First-principles data

WTaTe4 in P-6m2, ε_biax = -1% in the (0001) plane by rev-vdW-DF2 => ε⊥ (normal to the (0001) plane) 0.539 %
MoWSSe3 in P3m1, ε_biax = +3% in the (0001) plane by PBE+D3(BJ) => ε⊥ (normal to the (0001) plane) -1.105 %
ZnCdCaS3 in P3m1, ε_biax = +2% in the (0001) plane by DFT-PBE => ε⊥ (normal to the (0001) plane) -1.509 %
Bi3Sb5 in R3m, +1.5% biaxial strain in the (0001) plane by DFT-PBEsol => ε⊥ (normal to the (0001) plane) -1.569 %
hexagonal YSi2, ε_biax = +1% in the (0001) plane by DFT-PBEsol => ε⊥ (normal to the (0001) plane) -0.677 %
wurtzite CdTe in P63mc, ε_biax = -1% in the (0001) plane by DFT-PBEsol => ε⊥ (normal to the (0001) plane) 0.800 %
VN in P63/mmc, ε_biax = +1% in the (0001) plane by DFT-PBE => ε⊥ (normal to the (0001) plane) -0.366 %
In5PAs2Sb2 in R3m, ε_biax = -3% in the (0001) plane by DFT-PBE => ε⊥ (normal to the (0001) plane) 1.776 %
MnCdSSe in R3m, ε_biax = -1% in the (0001) plane by DFT-PBEsol => ε⊥ (normal to the (0001) plane) 0.986 %
Mo3Si5C8 in P3m1, ε_biax = +1.5% in the (0001) plane by DFT-r2SCAN => ε⊥ (normal to the (0001) plane) -0.724 %
CoMnTl2Br6 in P-3m1, ε_biax = +0.75% in the (0001) plane by DFT-PBE => ε⊥ (normal to the (0001) plane) -0.019 %
YInGa2O6 in P-3m1, +1.5% biaxial strain in the (0001) plane by DFT-PBEsol => ε⊥ (normal to the (0001) plane) -1.655 %
CoTiSi in P-62m, ε_biax = -0.5% in the (0001) plane by DFT-PBE => ε⊥ (normal to the (0001) plane) 0.467 %
MgSc7 in P-6m2, +2.4% biaxial strain in the (0001) plane by DFT (LDA) => ε⊥ (normal to the (0001) plane) -1.304 %
ZrC in P63mc, ε_biax = -3% in the (0001) plane by DFT-PBEsol => ε⊥ (normal to the (0001) plane) 4.659 %
SiO2 in P6222, ε_biax = +1% in the (0001) plane by DFT-PBEsol => ε⊥ (normal to the (0001) plane) -1.215 %